Simulation summary

formula; system; method; remark; result
isolated slab with 8 metal-atom layers built from bulk P21/c ZrO₂ in the (1̄11) orientation; bare; r²SCAN+rVV10; not checked against measurements; "spacing between cation layers 1 and 2 (counted from the surface, mean of both faces) 3.175 Å; spacing between cation layers 2 and 3 (counted from the surface, mean of both faces) 3.164 Å; spacing between cation layers 3 and 4 (counted from the surface, mean of both faces) 3.165 Å; spacing between cation layers 4 and 5 (counted from the surface, mean of both faces) 3.164 Å"
isolated slab with 5 metal-atom layers built from bulk P21/c HfO₂ in the (1̄11) orientation; with 4 HF taken up on each face per 44 Å² cell; r²SCAN+rVV10; not checked against measurements; "spacing between cation layers 1 and 2 (counted from the surface, mean of both faces) 3.162 Å; spacing between cation layers 2 and 3 (counted from the surface, mean of both faces) 3.150 Å"
a free-standing (011) film of 8 cation layers cut from polar orthorhombic (Pca21) Hf0.5Zr0.5O2; polar axis c, Hf and Zr in alternate planes, with 1 NH3 taken up on each face per 37 Å² cell; r²SCAN+rVV10; "not checked against measurements; it may have no barrier to the lower form; only metastable"; "spacing between cation layers 1 and 2 (counted from the polarization's positive face) 1.440 Å; spacing between cation layers 2 and 3 (counted from the polarization's positive face) 1.991 Å; spacing between cation layers 3 and 4 (counted from the polarization's positive face) 1.709 Å; spacing between cation layers 4 and 5 (counted from the polarization's positive face) 1.908 Å; spacing between cation layers 5 and 6 (counted from the polarization's positive face) 1.669 Å; spacing between cation layers 6 and 7 (counted from the polarization's positive face) 1.938 Å"